First-principles data

cubic WSrO3 in Pm-3m was studied in r2SCAN meta-GGA, where its volume equals 12.7 Å³/atom.
Within DFT-LDA, cubic IrZrLiSi in F-43m is found to have an electron effective mass of 0.42 m_e.
rhombohedral PbZrMg2O6 in R3 was studied in r2SCAN meta-GGA, where its formation energy equals -2.63 eV/atom.
Within r2SCAN meta-GGA, tetragonal Mg4Ca4Si3Ge in I4mm ((001)-plane biaxial strain: +1%) is found to have an energy relative to the unstrained cell of 1.375 meV/atom and a mean in-plane stress, positive in tension of 0.977 GPa.